Computed values

Q: What does HISS give for the F-for-O substitution in amorphous In-Zn oxide with 1 In to every 1 Zn (at an O site with original bond lengths of 1.87 and 1.95 Å (Zn–O) and 2.03 Å (In–O)) (remark: a learned potential made the glass; not checked against measurements; one site in one model; one of its charges may have a lower form)?
A: The transition level below conduction band (+1/-1) is -0.22 eV.

Task: estimate the r2SCAN result for Mg-doped SiGe (F-43m, 7.3×10²⁰ cm⁻³, 3.12% of Si sites substituted) (non-SOC calculation, ordered alloy host at its undoped r2SCAN lattice constants, periodic neutral impurity array) (remark: not checked against measurements).
Answer: magnetic moment on Mg 0.00 μB and magnetic moment on Mg's neighbors 0.04 μB

Q: What does DD-r2SCAN give for an oxygen self-interstitial (O_i) in HfO2 (Pca21) (N↑ − N↓ equivalent to 0 μB at q = 0 and 1 μB at q = -1) (remark: a lower electronic state was found; one charge is never the lowest (negative U); such values missed their lab check)?
A: The relaxation energy (charge 0, from the geometry of charge -1) is 2.95 eV, the Huang Rhys factor (charge 0, from the geometry of charge -1) is 55, the effective phonon energy (charge 0, along the 0/-1 configuration coordinate) is 51 meV and the effective phonon energy (charge -1, along the 0/-1 configuration coordinate) is 38 meV.

Task: estimate the HISS result for silver at the silicon position (Ag_Si) in 3C-SiC (F-43m) (N↑ − N↓ equivalent to 2 μB at q = -1 and 1 μB at q = -2) (remark: the spin is unsure; from an extrapolated curve; such barriers missed their lab check, and real ones can be far lower).
Answer: classical capture barrier from the configuration-coordinate curves (electron capture at charge -1) 0.01 eV

Q: What does DD-r2SCAN give for the scandium-fluorine pair (Sc_Hf–F_O) in HfZrO4 (Pc) (ordered alloy, lowest-energy configuration for each charge state) (remark: not checked against measurements)?
A: The lowest principal value of the elastic dipole (positive if it expands the crystal) (charge -2, Fermi level at the valence band top) is -0.6 eV, the middle principal value of the elastic dipole (positive if it expands the crystal) (charge -2, Fermi level at the valence band top) is 13.5 eV and the highest principal value of the elastic dipole (positive if it expands the crystal) (charge -2, Fermi level at the valence band top) is 15.1 eV.

Q: What does r2SCAN give for germanium at the zinc position (Ge_Zn) in MgZn7Se8 (F-43m) (ordered-alloy cell, site 4b, Se coordination number 4, mean interatomic distance to these Se atoms 2.47 Å)?
A: The distance from the Ge atom to its nearest neighbour, Se (charge +2) is 2.40 Å and the displacement of the Ge atom from the lattice site (charge +2) is 0.01 Å.

Q: What does r2SCAN give for an O atom (bonded to 1 In, 1 Ga and 1 Zn; to 2 In, 1 Ga and 1 Zn without the defect; 3.31 Å from the defect) at an O vacancy holding one H (charge -1; as H on metal; the missing O was bonded to 4 In; nearest metals In at 1.8 Å, In at 2.1 Å, In at 2.5 Å, In at 2.5 Å and Ga at 3.4 Å) in In-Ga-Zn oxide (amorphous, 4:1:1 metal atomic ratio) (remark: such values missed their lab check; a learned potential made the glass; it may ionize in a larger cell; metals trap two of the electrons, and in HSE06 such forms are almost never as stable as charge +1)?
A: The quadrupole coupling C_Q of ¹⁷O is 5.07 MHz and the field-gradient asymmetry η is 0.60.

Q: What does r2SCAN give for a Zn atom (bonded to 4 O; 3.74 Å from the defect) at an O vacancy with one H 2.1 Å away (charge -1; as H on metal; the missing O was bonded to 1 Ga and 2 Zn; the metals nearest to the vacant site are Ga at 1.4 Å, Zn at 1.7 Å, Zn at 1.7 Å, Zn at 2.9 Å and Ga at 3.2 Å) in amorphous Ga-Zn-O with Ga:Zn = 1:5 (remark: not checked against measurements; a learned potential made the glass; metals trap two of the electrons, and in HSE06 such forms are almost never as stable as charge +1; without the cell's charged background, about 0.2 eV higher per unit of positive charge; with the core hole its sign may differ)?
A: The initial-state Zn 1s binding-energy shift (relative to its element's mean in the defect-free film) is 0.11 eV and the initial-state Zn 1s binding-energy shift (relative to the same atom without the defect) is -0.04 eV.

Task: estimate the PBEsol result for the band of the O-H stretch of weakly hydrogen-bonded OH bonded to Hf and Si (one mode per cell) at the reacting site after the step O-HfBr3* + H2S → O-HfBr2(SH)* + HBr (earlier: HfBr4 binds at O-H and loses Br as HBr) on low-cristobalite SiO2(101) (single-silanol coverage: 4.9 nm⁻²) (1.6 nm² per periodic cell) (remark: not checked against measurements; the product may have lower forms).
Answer: infrared intensity (per cell, field normal to the surface) 1.1 km/mol

Q: What does r2SCAN on HSE06 geometries give for interstitial Co in zinc-blende GaAs (F-43m) (charge +1, spin 1, about Td symmetry, nucleus: Co with 4 Ga at 2.57 Å and 6 As at 2.83 Å, part of the defect and with the most spin)?
A: The net spin on the atom (in its Voronoi cell) is 1.823 electrons.

Q: What does LAK on r2SCAN geometries give for a Ga atom (neighbours O at 1.89, 1.89, 1.91, 2.00 and 2.07 Å; nearest metal Ga at 3.08 Å; 2.56 Å from the defect) at interstitial H (charge +1; as a hydroxyl; nearest metals Ga at 2.3 Å, Ga at 2.5 Å, Ga at 2.6 Å, In at 2.8 Å and In at 2.9 Å) in amorphous In-Ga-O with In:Ga = 1:2 (remark: such values missed their lab check; a learned potential made the glass)?
A: The quadrupole coupling C_Q of ⁷¹Ga is 34.7 MHz and the field-gradient asymmetry η is 0.34.

Q: What does rev-vdW-DF2 give for SiICH3* on Si-terminated HfSi(210) (cell axes b < c < a) (remark: this method missed its lab check)?
A: The formation energy (against CH4(g), SiH4(g), HI(g) and H2(g)) is -1.77 eV.

Q: What does r2SCAN molecular dynamics give for the recoil ejection of H from the surface of Ge(100)-(2×1) with OH- and H-capped dimer ends, the OH ends all on one side of the row (H atom 0.66 Å below the topmost atom, with 1 H-Ge bond to the surface, recoil along the outward surface normal, 1.28 nm² cell, 0 K) (remark: this method missed its lab check on differences between elements' cohesive energies; from the kinematics of one elastic head-on hit from behind, so not a sputtering threshold)?
A: The minimum He ion energy to give the threshold recoil is 5.01 eV, the minimum Ne ion energy to give the threshold recoil is 17.8 eV, the minimum Ar ion energy to give the threshold recoil is 33.5 eV, the minimum Kr ion energy to give the threshold recoil is 68.6 eV, the minimum Xe ion energy to give the threshold recoil is 106 eV and the minimum electron energy to give the threshold recoil is 1.48 keV.

Q: What does HSE06 give for Zn on Si's site next to interstitial Cr in diamond cubic Si (Fd-3m) (charge -1, spin 5/2, about C3v symmetry, nucleus: Zn with 4 Si at 2.28 to 2.45 Å and 1 Cr at 2.48 Å, part of the defect, 2.48 Å from the atom with the most spin)?
A: The quadrupole coupling eQVzz/h of ⁶⁷Zn is -24.7 MHz, the field-gradient asymmetry η is 0.00, the net spin on the atom (in its Voronoi cell) is 0.047 electrons, the net s spin on the atom (in its PAW sphere) is -0.002 electrons, the net p spin on the atom (in its PAW sphere) is 0.009 electrons and the net d spin on the atom (in its PAW sphere) is 0.006 electrons.

Task: estimate the LAK ΔSCF on r2SCAN geometries result for a Ga atom (neighbours O at 1.84, 1.88 and 1.88 Å; H at 1.54 Å; nearest metal Ga at 2.96 Å; 1.54 Å from the defect) at an O vacancy holding one H (charge -1; as H on metal; the missing O was bonded to 1 In and 2 Ga; nearest metals Ga at 1.7 Å, In at 1.8 Å, Ga at 2.1 Å, Ga at 3.0 Å and Ga at 3.5 Å) in In-Ga-Zn oxide (amorphous, 2:3:1 metal atomic ratio) (remark: not checked against measurements; a learned potential made the glass; the structure isn't a minimum in HSE06; metals trap two of the electrons, and in HSE06 such forms are almost never as stable as charge +1; includes a lasting rearrangement of the glass; without the cell's charged background, about 0.2 eV higher per unit of positive charge).
Answer: core-level Ga 2p binding-energy shift (relative to its element's mean in the defect-free film) 0.16 eV

Task: estimate the RPBE ΔSCF on r2SCAN+rVV10 geometries result for a surface Si atom (bonded to 4 Ni and Si, and to N of the adsorbate; level with the adsorbate-free surface's top heavy atom) beside intact adsorbed tBuNH2 on pristine (010) facet of Pnma NiSi (smallest lattice constant b) (0.89 nm⁻² coverage) (remark: its lab check passed, but had no case like this; the thin slab distorts; the surface is metastable, as it has a lower form).
Answer: core-level Si 2p3/2 binding energy (from the Fermi level, calibrated to one measured line) 99.91 eV and core-level Si 2p3/2 binding-energy shift (relative to the substrate's own line) 0.23 eV